formula & symmetry & case & theory & change in volume [%] \\
\hline
MgCdS2 & P3m1 & at 2 GPa & LDA & -2.866 \\
CuPt-ordered InGaSb2 & R3m & at 8 GPa & PBEsol & -12.04 \\
BaCaOSe & P4/mmm & at 1.5 GPa & PBE & -2.838 \\
LiNiOS & R3m & at 16 GPa & PBEsol & -13.07 \\
MgZn5O6 & R3 & at 2 GPa & PBE & -1.502 \\
Rh5B4 & P63/mmc & at 6 GPa & PBEsol & -2.058 \\
NaBrF & I4/mmm & at 1.5 GPa & LDA & -3.659 \\
GeHg2SnO5 & P3m1 & at 3 GPa & r2SCAN+D3(BJ) & -5.709 \\
SrAl2PbO6 & P4/mmm & at 12 GPa & PBEsol & -6.298 \\
TiNbO4 & P-4m2 & at 3 GPa & PBEsol & -1.690 \\
SrCaRu2O6 & I-42m & at 8 GPa & PBEsol & -3.906 \\
rosiaite-type PbSb2O6 & - & at 6 GPa & PBE & -6.089 \\
NbNO & I41md & at 16 GPa & PBE & -8.150 \\
MgLaYO4 & I4mm & at 6 GPa & r2SCAN & -3.549 \\
SnWO5 & I4mm & at 15 GPa & PBEsol & -14.16 \\
Ca2F3Cl & R3m & at 2 GPa & PBE & -3.932 \\
Sr3Ti2ZrO9 & P4/mmm & at 2 GPa & PBE & -1.197 \\
Ca2MoFeSi2 & P-4m2 & at 3 GPa & PBEsol & -4.281 \\
TaVO5 & I4mm & at 4 GPa & PBE & -2.805 \\
Si2GeO6 & C222 & at 5 GPa & PBEsol & -4.053 \\
InAl5N3As3 & P3m1 & at 6 GPa & PBE+D3(BJ) & -6.777 \\
Ba3ZnP2S & P4/mmm & at 0.5 GPa & PBE & -1.394 \\
WS3 & P6/mmm & at 2 GPa & PBEsol & -2.467 \\
ordered In0.5Ga0.5S & P-6m2 & at 1.5 GPa & PBE+D3(BJ) & -4.199 \\